DFT results

Ca2IrPd3Sn4 (P-4m2) by r2SCAN -> occupation n_5p per Sn atom 3.0, centre of gravity of the occupied Sn 5p states with respect to the Fermi energy -3.20 eV
Ti-Pd-Zn compound Ti₃PdZn₂ (No. 47) by r2SCAN -> occupation n_3d per Ti atom 3.1, centre of gravity of the occupied Ti 3d states with respect to the Fermi energy -1.52 eV, occupation n_4d per Pd atom 9.2, centre of gravity of the occupied Pd 4d states with respect to the Fermi energy -3.80 eV, occupation n_3d per Zn atom 9.9, centre of gravity of the occupied Zn 3d states with respect to the Fermi energy -7.24 eV
LaRhIrGa2 (P4/nmm) by r2SCAN -> occupation n_5d per La atom 1.9, centre of gravity of the occupied La 5d states with respect to the Fermi energy -2.92 eV, occupation n_4f per La atom 0.2, centre of gravity of the occupied La 4f states with respect to the Fermi energy -1.95 eV, occupation n_4d per Rh atom 8.4, centre of gravity of the occupied Rh 4d states with respect to the Fermi energy -2.49 eV
Li2TlAlO4 (I-42m) by r2SCAN -> occupation n_6s per Tl atom 0.8, mean energy of the filled thallium 6s states measured from the valence band edge -4.89 eV, occupation n_6p per Tl atom 0.8, mean energy of the filled thallium 6p states measured from the valence band edge -2.26 eV, occupation n_3p per Al atom 0.7, mean energy of the filled aluminum 3p states measured from the valence band edge -2.56 eV
Pd6CuSb (P4/mmm) by r2SCAN -> occupation n_5p per Sb atom 3.0, centre of gravity of the occupied Sb 5p states with respect to the Fermi energy -4.86 eV
K₂BiPuSe₄ (potassium bismuth plutonium selenide) (No. 10) by r2SCAN+rVV10 -> occupation n_3p per K atom 6.0, mean energy of the filled potassium 3p states measured from the valence band edge -14.03 eV, occupation n_6s per Bi atom 2.0, mean energy of the filled bismuth 6s states measured from the valence band edge -10.49 eV, occupation n_6p per Bi atom 2.2, occupation n_6d per Pu atom 2.0
AgTe₄Se₇ (No. 8) by r2SCAN+rVV10 -> occupation n_4d per Ag atom 9.8, centre of gravity of the occupied Ag 4d states with respect to the Fermi energy -4.20 eV, occupation n_5s per Te atom 1.9, centre of gravity of the occupied Te 5s states with respect to the Fermi energy -11.85 eV, occupation n_5p per Te atom 3.5, centre of gravity of the occupied Te 5p states with respect to the Fermi energy -4.37 eV
W2Fe5SiB2 (P4/mbm) by r2SCAN -> occupation n_5d per W atom 4.9, centre of gravity of the occupied W 5d states with respect to the Fermi energy -3.52 eV, occupation n_3d per Fe atom 6.9, centre of gravity of the occupied Fe 3d states with respect to the Fermi energy -2.53 eV, occupation n_3p per Si atom 2.9, centre of gravity of the occupied Si 3p states with respect to the Fermi energy -5.07 eV